| Formula | Space group | Case | Functional | Remark | Result |
|---|---|---|---|---|---|
| pristine Mo(110) | - | reaction [O]* + Mo(NMe2)4 → NMe2* + [O]Mo(NMe2)3 (Mo(NMe2)4 = tetrakis(dimethylamido)molybdenum) at a full inhibitor layer of acetic acid (bound by AcOH → C2H3O* + O* + ½ H2; 3.9 per nm²), slab cell with a surface area of 1.54 nm² | rev-vdW-DF2//r²SCAN+rVV10 | not checked against measurements; from a constrained structure, not a true saddle; the true top may be higher | saddle-point energy relative to the isolated reactants 0.74 eV |
| ordered Hf<sub>0.5</sub>Zr<sub>0.5</sub>O<sub>2</sub> | No. 7 | zirconium-site vacancy (V<sub>Zr</sub>), polar orthorhombic phase, Hf and Zr in alternate (001) planes, charge -4, atom: Hf with 7 O at 1.98 to 2.29 Å, 3.4 Å from the defect | HSE06 ΔSCF on r²SCAN geometries | such values missed their lab check, which had only other elements; the frozen core may make Hf's shifts 10 to 20% too large | Hf 4f binding energy shift with respect to the pristine bulk -0.89 eV |
| gaseous SiOBr⁺ | - | singlet, cation of: bromooxosilicon | ωB97X-D3(BJ) | - | distance between Si and O 1.487 angstrom; distance between Si and Br 2.067 angstrom; θ(Br–Si–O) 180 degrees |
| a vacancy of S beside a vacancy of S across the layer in free-standing monolayer 1T-PtS2 | - | - | r²SCAN+rVV10 | not checked against measurements | neutral-defect formation energy with μ_S from α-S 4.46 eV; formation energy at q = 0 under platinum-rich conditions 3.35 eV; formation energy at q = 0 under sulfur-rich conditions 4.46 eV |
| amorphous HfO<sub>2</sub> with 6.7×10¹⁴ OH/cm² | - | reaction O-H* + HfCl4 → O-HfCl3* + HCl at a full inhibitor layer of 2,2,6,6-tetramethyl-3,5-heptanedione (enol) (bound by Hthd + OH* → C11H19O2* + H2O; 1.7 per nm²), less one molecule per cell,, slab cell with a surface area of 1.19 nm² | rev-vdW-DF2//r²SCAN+rVV10 | not checked against measurements; an unconfirmed saddle; one patch of a glass that a learned potential made | saddle-point energy relative to the isolated reactants -1.61 eV; activation barrier from the adsorbed state 0.56 eV; change in transition-state energy due to the inhibitor (inhibited − uninhibited, most favorable site on each) -0.30 eV |
| Si vacancy near the interface of SiO2 on Si(001) under 1.5% biaxial tension | - | 7.6 Å into the Si from interface 1, Si coordination 4 | HISS | one site in one model; the same calculation in HSE06 missed its lab check | U_eff (q = +1) 0.63 eV; U_eff (q = 0) 0.34 eV |
| SiI<sub>4</sub> on a free-standing MoS<sub>2</sub> monolayer | - | intact molecule, surface coverage 0.72 nm^-2 | r²SCAN+rVV10 | - | Bader charge on the adsorbate (net, positive for electron loss) 0.05 e; vacuum-level change caused by the adsorbate -0.10 eV |
| alpha-quartz silica | - | interstitial hydrogen atom next to substitutional gallium on the silicon site (H<sub>i</sub>–Ga<sub>Si</sub>), charge -1, spin 1/2, about C1 symmetry, nucleus: Si with 4 O at 1.57 to 1.63 Å, 3.23 Å from the atom with the most spin | PBEsol on HSE06 geometries | this charge is never the stable one; the isotropic part lacks core polarization | A<sub>iso</sub>(²⁹Si) -20.0 MHz; ²⁹Si dipolar hyperfine coupling T (A∥ = a<sub>iso</sub> + 2T) -1.45 MHz |
| non-crystalline In–Ga–Zn oxide with [In]:[Ga]:[Zn] = 2:1:1 | - | In atom (neighbours O at 2.03, 2.06, 2.23, 2.29, 2.31 and 2.35 Å; nearest metal Zn at 2.99 Å; 2.68 Å from the defect) at interstitial H (charge +1; as a hydroxyl; nearest metals In at 2.7 Å, In at 2.7 Å, In at 2.8 Å, In at 3.2 Å and Ga at 3.4 Å) | r2SCAN | such values missed their lab check, which had only other elements; a learned potential made the glass | C_Q(¹¹⁵In) -267 MHz; η<sub>Q</sub> 0.87 |
| loss of one H atom from adsorbed CH<sub>2</sub>CHCH to the Hf/N-terminated HfN(100) surface, leaving CHCHCH* and H* | - | - | harmonic transition-state theory on RPBE//rev-vdW-DF2 | the program warned about an electronic state | 200 °C forward rate constant, log10(k/s⁻¹) 2.6; 300 °C forward rate constant, log10(k/s⁻¹) 4.4; 400 °C forward rate constant, log10(k/s⁻¹) 5.6; lg(k<sub>rev</sub>/s⁻¹) at 300 °C, site-normalised, unit coverages 5.1 |
| Pt(PF<sub>3</sub>)<sub>2</sub> adsorbed on Si-terminated PtSi(011) (axes b < a < c) | - | - | rev-vdW-DF2 | this method missed its lab check | energy of formation from Pt(s), HF(g), PH<sub>3</sub>(g) and H<sub>2</sub>(g) -5.26 eV |
| Ni3Al | Pm-3m | F trapped at a vacancy of Ni, F next to 1 Al and 2 Ni, including the vacancy's formation, F taken from F2 gas, removed Ni referred to the pure element | r2SCAN | not checked against measurements; run without spin, though r2SCAN would give the crystal moments | dissolution energy neglecting zero-point vibrations 0.02 eV; E<sub>sol</sub> (with ZPE) 0.03 eV |